Simulation summary

Calculations on the (10-10) surface plane of TiMgN2 (space group No. 166) (d_slab = 3.5 Å) with DFT (PBEsol) yield a specific surface energy of 2.37 J/m². With DFT (PBEsol), we obtain for the (100) surface of CuTa2O6 (space group Imm2) (5.7 Å film) a total magnetic moment per atom of 0.11 Bohr magnetons per atom. Calculations on PbSn3Au2Sr3 (space group No. 8) with DFT (PBEsol) yield a mean atomic volume of 28.3 Å³ per atom. With HSE06 hybrid DFT, we obtain for W3S7O2 (space group Cmmm) a calculated electronic band gap of 0.00 eV.